First-principles data

hydroxyl-terminated monoclinic HfO2(-111) with 2.3 terminal and 2.3 bridged OH per nm², band of the C-C stretch of CH3 bonded to C (2 modes per cell) at the reacting site after the step O-H* + GaEt3 → O-GaEt2* + C2H6, 1.3 nm² cell by r2SCAN+rVV10 (remark: such values missed their lab check in r2SCAN+rVV10; the product may have lower forms) -> harmonic wavenumber of the band's lowest mode 1018 cm-1, harmonic wavenumber of the band's highest mode 1024 cm-1
Pt(CH3)2(cod) adsorbed on Pt(111), cod: 1,5-cyclooctadiene by r2SCAN+rVV10//rev-vdW-DF2 (remark: the same calculation in rev-vdW-DF2 missed its lab check on binding energies) -> harmonic free energy of adsorption at 10 Pa (200 °C) -1.22 eV, harmonic free energy of adsorption at 10 Pa (300 °C) -0.92 eV, harmonic free energy of adsorption at 10 Pa (400 °C) -0.62 eV
HF2⁻-induced splitting of In(OH)F(H2O)-NHIn(OH)2(H2O) (InN model cluster) at its In–N bond under aqueous conditions, 3 further explicit waters, etchant at 1 mol/L, a path on which the metal first binds the new group by r2SCAN-D4/SMD//B3LYP-D4 (remark: this method missed its lab check; includes the metal's uptake of water; the metal may hold too few waters; forms with a further bridge, which can be much lower, were left out) -> Gibbs energy of the product complex relative to the separated reactants (25 °C) -87.3 kJ/mol
the aqueous equilibrium [Mo(H2O)6]³⁺ + H3SiO4⁻ ⇌ [Mo(H3SiO4)(H2O)5]²⁺ + H2O, ligand, in any protonation state: silicate by LC-ωPBE-D3(BJ)/SMD//B3LYP-D4 with no outer waters (remark: the same calculation in ωB97M-V/SMD missed its lab check; the method's mean absolute error on like measurements is 10.4 log units) -> log10 of the binding constant at 25 °C 19.0
non-crystalline SiO2 carrying 4.1 OH per nm² of surface, surface O atom (bonded to H and Si, and to Mg of the adsorbate; 0.4 Å below the adsorbate-free surface's top heavy atom; one of 2 alike) beside intact adsorbed MgCp2, coverage 0.69 per nm² by r2SCAN+rVV10 (remark: one small patch, and a learned potential made the glass; the surface is metastable, as it has a lower form; partly dissociated, with a bond stretched by over 18%) -> bond length O-H 1.00 Å, bond length O-Si 1.64 Å, bond length O-Mg (to the adsorbate) 2.09 Å
Al(C2H5)3* + NiCl2* → Al(C2H5)3Cl* + NiCl* step on the (100) surface of NiAl with Al termination by harmonic transition-state theory on r2SCAN+rVV10//rev-vdW-DF2 (remark: the same calculation in rev-vdW-DF2 missed its lab check on barriers; close to its periodic image, so may depend on the cell's size; the barrier may be far too high, as the path may not begin at the reactant's lowest pose; only an estimate, as no saddle converged) -> log10 of the forward rate constant in s⁻¹ (200 °C, per site at unit coverages) 7.4, log10 of the forward rate constant in s⁻¹ (300 °C, per site at unit coverages) 8.2, log10 of the forward rate constant in s⁻¹ (400 °C, per site at unit coverages) 8.8, log10 of the backward rate constant in s⁻¹ (300 °C, per site at unit coverages) 8.9
amorphous In-Zn oxide (In:Zn = 2:1), O atom (bonded to 2 In and 2 Zn; 2.79 Å from the defect) at an O vacancy holding one H (charge +1; as H on metal; the missing O was bonded to 3 In and 1 Zn; nearest metals In at 1.9 Å, In at 2.3 Å, In at 2.3 Å, Zn at 2.7 Å and In at 3.3 Å) by LAK on r2SCAN geometries (remark: such values missed their lab check; a learned potential made the glass) -> quadrupole coupling C_Q of ¹⁷O 1.73 MHz
gas-phase dissociation Ti(OMe)4(NHMe2) → Ti(OMe)4 + HNMe2 by B2GP-PLYP-D3(BJ)//ωB97X-D3(BJ) (remark: not checked against measurements) -> bond dissociation energy at 0 K 0.64 eV
am-In2O3, O atom (bonded to 3 In; to 4 In without the defect; 2.54 Å from the defect) at an O vacancy (charge +2; the missing O was bonded to 3 In; nearest metals In at 2.2 Å, In at 2.4 Å, In at 2.6 Å, In at 3.0 Å and In at 3.4 Å) by r2SCAN (remark: not checked against measurements; a learned potential made the glass; without the cell's charged background, about 0.2 eV higher per unit of positive charge; with the core hole its sign may differ) -> initial-state O 1s binding-energy shift (relative to its element's mean in the defect-free film) 0.35 eV, initial-state O 1s binding-energy shift (relative to the same atom without the defect) 0.27 eV
H interstitial in amorphous In-Al-Zn-O (In:Al:Zn = 3:1:2), 154-atom sample no. 5 by r2SCAN (remark: a learned potential made the glass; the activation energy is too high, to judge by measurements on In-Ga-Zn oxides) -> long-range migration barrier from the deepest site (charge +1) 1.28 eV
reaction HfCp2Cl* → HfCpCl* + (Cp)* on Hf/N-terminated HfN(100) by RPBE//rev-vdW-DF2 -> activation barrier from the adsorbed reactant 0.00 eV
Si(100)-(2×1), with one Cl on each dimer atom, C atom (in CH3Zn; bonded to 3 H and Zn) of reacted ZnMe2 (split into CH3ClZn (with Cl from the slab, with no bond to the surface) and CH3 (on Si)), coverage 0.85 per nm² by PBEsol ΔSCF on r2SCAN+rVV10 geometries (remark: not checked against measurements; other products may be lower) -> core-level C 1s binding-energy shift (relative to C bonded to 3 H and Zn in gaseous ZnMe2) -0.44 eV
acetic acid adsorbed on GaN(0001), with three Cl for every four top Ga atoms, coverage 0.95 per nm², intact by r2SCAN+rVV10 (remark: not checked against measurements; the slab has an unscreened polarization field; a bond of the surface opens) -> adsorption energy (negative if bound) -0.83 eV
hydrogenated a-SiCN containing 21 atom % H (Si46N32C26H28 supercell), reaction Si-H + H2 → Si-H + H2 of one molecule with one Si-H bond, at one 1.47 Å bond picked for a low transition state, with the attacked Si bonded to 1 H, 2 N and 1 C, and the leaving H to 1 Si by r2SCAN+rVV10 (remark: this method missed its lab check on reaction energies; the glass is a bond-switching model; this glass's gap and easiest reactions may be those of defects; an exchange, so it measures only a rearrangement of the glass) -> reaction energy (from the free gas and the empty glass, with the by-product removed to the gas, negative if favourable) 0.00 eV
Sr and Ge co-doped wurtzite GaN (12.5% and 12.5% of cation sites, respectively), stress-free, one quasi-random Ga36Sr6Ge6N48 cell, uniform polarization reversal through the layered hexagonal structure by r2SCAN+rVV10 (remark: this method missed its lab check; real films switch at far lower fields) -> intrinsic coercive field from the path's steepest slope (forward) 44.2 MV/cm, intrinsic coercive field from the path's steepest slope (backward) 44.6 MV/cm
bilayer of GaSe-type Ga2SSe (Se-Ga-Ga-S from the bottom) on PtSe2 midway between AbC AccA and AbC BaaB stacking, sites lettered from the bottom, anions in capitals, strained to a common lattice by r2SCAN+rVV10 (remark: not checked against measurements) -> energy relative to AbC AccA stacking 13.99 meV per unit cell, interlayer spacing between the facing atomic planes 3.329 Å, electrostatic potential step (vacuum above minus below) -81.0 mV
4H-SiC in No. 186, magnesium–magnesium defect pair (Mg(Si)–Mg(Si)), 4H polytype, charge +1, spin 5/2, on the hexagonal site of Si and the quasi-cubic site of Si, about Cs symmetry, nucleus: C with 3 Si at 1.84 to 1.86 Å and 1 Mg at 2.11 Å, 3.46 Å from the atom with the most spin, mean of 2 alike by DD-PBE0 on HSE06 geometries -> isotropic ¹³C hyperfine coupling a 6.39 MHz, axial ¹³C hyperfine coupling b (A∥ = a + 2b) 8.09 MHz, net spin on the atom (in its Voronoi cell) 0.432 electrons
NbB2 in No. 191, interstitial tin (Sn(i)) diffusion by PBEsol on r2SCAN geometries (remark: not checked against measurements) -> migration barrier (within the (001) plane) 2.33 eV, upper bound on the migration barrier (in all three dimensions) 4.67 eV, solution energy at the highest saddle (against bulk Sn) 15.26 eV, energy of the true interstitial above the lowest form, where it takes a host atom's site 0.82 eV, migration barrier as a true interstitial, never resting on a host atom's site 3.98 eV
NbN in No. 187, interstitial indium (In(i)) diffusion by RPBE on r2SCAN geometries (remark: not checked against measurements) -> migration barrier (in all three dimensions) 2.83 eV, solution energy at the highest saddle (against bulk In) 16.33 eV
amorphous In-Ga-Zn oxide (In:Ga:Zn = 3:2:1), O atom (neighbours Ga at 1.87 Å (which has 5 O), In at 2.22 Å (6 O), In at 2.24 Å (5 O), In at 2.28 Å (5 O); 2.54 Å from the defect) at interstitial H (charge -1; as H on metal; nearest metals In at 1.8 Å, Ga at 2.4 Å, Ga at 2.9 Å, In at 2.9 Å and Zn at 3.0 Å) by r2SCAN (remark: such values missed their lab check; a learned potential made the glass; usually not the lowest form at this charge) -> quadrupole coupling C_Q of ¹⁷O 1.51 MHz, field-gradient asymmetry η 0.63
c-BN, carbon–vacancy defect pair (C(N)–Vac(N)), charge +1, spin 1/2, about Cs symmetry, nucleus: B with 3 N at 1.57 Å and 1 C at 1.62 Å, 5.28 Å from the atom with the most spin by DD-PBE0 on HSE06 geometries -> isotropic ¹¹B hyperfine coupling a 11.8 MHz, axial ¹¹B hyperfine coupling b (A∥ = a + 2b) 1.81 MHz, quadrupole coupling eQVzz/h of ¹¹B -0.84 MHz, net spin on the atom (in its Voronoi cell) 0.016 electrons
a-InZnO (In:Zn = 1:2), Zn atom (bonded to 4 O; 3.69 Å from the defect) at interstitial H (charge -1; as H on metal; nearest metals Zn at 1.8 Å, In at 1.9 Å, In at 2.3 Å, Zn at 2.8 Å and Zn at 3.2 Å) by HSE06 on r2SCAN geometries (remark: such values missed their lab check; a learned potential made the glass; usually not the lowest form at this charge; includes a lasting rearrangement of the glass) -> quadrupole coupling C_Q of ⁶⁷Zn 16.9 MHz
Al3Hf in No. 139, free-standing [100] nanowire (d = 1.15 nm), D022 structure, 24 atoms per repeat, as Al18Hf6 by r2SCAN (remark: not checked against measurements; partly reconstructed from the ideal cut) -> excess energy over the bulk crystal (0 K) 0.786 eV/atom, excess energy per nominal surface area (0 K) 2.13 J/m²
a-InGaO (In:Ga = 1:1), O atom (bonded to 1 In and 2 Ga; 3.18 Å from the defect) at an O vacancy (charge 0; the missing O was bonded to 3 Ga; nearest metals Ga at 1.5 Å, Ga at 1.6 Å, Ga at 2.4 Å, In at 3.4 Å and Ga at 3.4 Å) by r2SCAN (remark: not checked against measurements; a learned potential made the glass; with the core hole its sign may differ) -> initial-state O 1s binding-energy shift (relative to its element's mean in the defect-free film) -0.30 eV, initial-state O 1s binding-energy shift (relative to the same atom without the defect) 0.02 eV